Simulation summary

monoclinic Cd3HgGe2Te8 (C2); r²SCAN+rVV10 (remark: doubtful: it includes the strain energy of another functional's geometry); enthalpy of mixing ΔH_mix from the I-42m end members Hg2GeTe4 and Cd2GeTe4: 0.642 meV atom⁻¹